Computed values

Calculations on the Si_{Sb} defect in zinc-blende InSb in F4̄3m with HSE06 + a hydrogenic model with r2SCAN's band mass (remark: an unsure finite-size correction; spin-orbit coupling matters here, and is left out; this method missed its lab check) yield a transition level above valence band (0/-1) of 0.02 eV and a transition level below conduction band (0/-1) of 0.35 eV. With B3LYP-D4/C-PCM, we obtain for the transition state in the aqueous cleavage of the Al-O bond of [Al(OH)3-OSi(OH)3]⁻ (a cluster model of a silicate of Al) by water (3 further explicit waters, in pure water, hydrolysis; at this point: Al-O breaks and 2 H transfers) a Al-O distance (bond to the leaving group) of 2.024 Å and a magnitude of the imaginary frequency of 1225 cm-1. Calculations on the fcc Cu(111) – a-TaN – fcc Cu(111) junction, a-TaN melt-quenched and about 15 Å thick (energy minimum of 3 small configurations, bottom-up stacking, close-packed rows parallel, lead orientations aligned) with r2SCAN (remark: a learned potential made the glass) yield a net Bader charge per area of the lower Cu of -3.3 e/nm², a net Bader charge per area of the TaN of 6.0 e/nm² and a net Bader charge per area of the upper Cu of -2.7 e/nm². Calculations on the gas-phase reaction AlH3 + H2S → AlH2(SH) + H2 with ωB97M-V//PBE0-D3(BJ) (remark: not checked against measurements) yield a reaction enthalpy at 298 K of -103.0 kJ/mol, a Gibbs energy of reaction at 298 K and 1 bar of -99 kJ/mol, a Gibbs energy of reaction at 500 K and 1 bar of -97 kJ/mol and a Gibbs energy of reaction at 700 K and 1 bar of -96 kJ/mol. With RPBE on rescaled r2SCAN geometries, we obtain for an excess chlorine atom in a-Ti₄₂Si₈N₅₀ (in one cell, at the most stable site, with nearby atoms Si 2.16, Ti 2.55, Ti 3.09 Å away, without zero-point energy) (remark: not checked against measurements; the glass itself settled at a site, which makes this unsure; a site's energy may be too low, if the glass itself settled; a most stable site has a host atom moved to another place, and a lower one may have been missed; a learned potential made the glass) a solution energy at the most stable site (per atom, from Cl2 gas) of -1.40 eV. Calculations on the aqueous conversion of [HfF(OH)3(H2O)3] (capped octahedral, singlet) to [HfF(OH)3(H2O)2] (octahedral, singlet) (equation balanced using liquid H2O) with ωB97M-V/SMD//B3LYP-D4 with 12 explicit outer waters and a learned potential's vibrations (remark: not checked against measurements; unsure by about 10 kJ/mol) yield a standard Gibbs energy change at 25 °C of 6.0 kJ/mol. Calculations on the aqueous cleavage of the B-O bond of B(OH)2-OSi(OH)3 (a cluster model of borosilicate glass) by HF with HCl (reactants plus 3 explicit H2O, preformed etchant complex conc. 1 M, associative mechanism) with PBE0-D3(BJ)/SMD//B3LYP-D4 (remark: this method missed its lab check) yield a Gibbs energy barrier at 25 °C (largest rise from the reactants or any minimum reached first) of 36.5 kJ/mol and a log10 of the Eyring rate per bond in s⁻¹ (25 °C, 1 mol/L of preassociated etchant) of 6.4. Calculations on Ag on Ga's site in InGaZnO4 in P2/m (Ga and Zn ordered in rows, charge -1, spin 1/2, about Cs symmetry, nucleus: O with 2 Zn at 1.91 Å, 1 Ga at 1.96 Å and 1 Ag at 2.23 Å, 2.23 Å from the atom with the most spin) with HSE06 yield a net p spin on the atom (in its PAW sphere) of 0.057 electrons. Calculations on an In atom (bonded to 6 O at 2.14 to 2.45 Å) in amorphous InGaZnO_x (In/Ga/Zn molar ratio 4/2/3) (defect-free, melt-quenched sample 4) with r2SCAN with semicore states (remark: such values missed their lab check, which had only other elements; a learned potential made the glass; the sign means little, as η is near 1) yield a quadrupole coupling C_Q of ¹¹⁵In of 245 MHz. Calculations on the ligand transfer F* + BCl3 → Cl* + BFCl2, which hands Cl to a top Zr atom (originally bonded to 5 F and 3 O) on F-terminated m-ZrO₂(1̄11) (18.0 F nm⁻²) (A = 1.33 nm² per surface cell) with r2SCAN+rVV10 (remark: this method missed its lab check on barriers; a higher saddle may lie on the way; includes a rearrangement after desorption; the starting site has a lower form; the surface is metastable, as it has a lower form) yield an overall barrier (largest rise from any state to a later one, desorption included) of 0.45 eV. Calculations on perovskite SrTiO₃ with 4 Sr replaced by Ca in a supercell of 8 formula units (one quasi-random cell, (001) film clamped to the lattice of SrMoO3, space group Pm, pseudocubic axes a ≤ b) with r2SCAN+rVV10 (remark: not checked against measurements; the perovskite cell's tilts and polarity may come from its cation order; for one orientation of the dopants) yield a mean bond angle at the anions that join octahedra of 160.0 degrees. Calculations on an O atom (bonded to 2 In and 1 Ga; to 2 In and 2 Ga without the defect; 2.44 Å from the defect) at interstitial H (charge -1; as H on metal; nearest metals Ga at 1.5 Å, In at 1.9 Å, In at 3.1 Å, Ga at 3.2 Å and Ga at 3.2 Å) in amorphous In-Ga mixed oxide with a molar In-to-Ga ratio of 1:1 with HSE06 on r2SCAN geometries (remark: such values missed their lab check; a learned potential made the glass; usually not the lowest form at this charge) yield a quadrupole coupling C_Q of ¹⁷O of 5.52 MHz. With r2SCAN+rVV10, we obtain for ZnEt2 adsorbed on amorphous SiO2 with 2.1 OSiMe3 and 2.1 OH per nm² (coverage 0.69 per nm², intact) (remark: one small patch, and a learned potential made the glass; the surface is metastable, as it has a lower form) a deformation energy of the surface of 0.11 eV, a deformation energy of the adsorbate of 0.05 eV, an interaction energy of the deformed adsorbate and surface of -1.00 eV and a nonlocal dispersion term of the adsorption energy of -0.47 eV. With HSE06-D3(BJ)//r2SCAN+rVV10, we obtain for the ligand transfer O* + Hacnac → O-H* + acnac* (acnac = 4-iminopent-2-en-2-olate), which hands acnac to a top Zn atom (originally bonded to 3 O) on bare wurtzite ZnO(10-10) (1.34 nm² cell) (remark: not checked against measurements) an adsorption energy before reaction (negative if bound) of -1.75 eV, a reaction energy (from the separated reactants to the product) of -1.65 eV and a reaction energy (from the separated reactants to the product, in the surface's lowest form found) of -2.12 eV. With r2SCAN+rVV10, we obtain for layered hexagonal (held flat) Al0.67Sc0.33N with Ga on 16.7% of the cation sites (clamped to the wurtzite phase's (0001) plane at -2% biaxial strain, one quasi-random Al24Sc16Ga8N48 cell) a volume per cation site of 20.91 Å³, a c/a ratio of 1.468 and a mean in-plane stress (positive if tensile) of -37.3 GPa. Calculations on the reaction [C4H9S]* + Hf(MeCp)2Me(OMe) → Me* + [C4H9S]Hf(MeCp)2(OMe) (Hf(MeCp)2Me(OMe) = methoxo(methyl)bis(methylcyclopentadienyl)hafnium) at a full inhibitor layer of butanethiol (bound by BuSH + OH* → C4H9S* + H2O; 3.3 per nm²) on amorphous HfO₂ with 6.7 OH per 100 Å² of surface (slab cell with a surface area of 1.19 nm²) with r2SCAN+rVV10 (remark: not checked against measurements; one patch of a glass that a learned potential made) yield a transition-state energy (relative to the separated reactants) of 0.60 eV, an activation barrier (from the adsorbed state) of 1.66 eV, a reaction energy (from the separated reactants to the adsorbed products) of 0.22 eV and a reaction energy (from the separated reactants to the separated products) of 0.64 eV.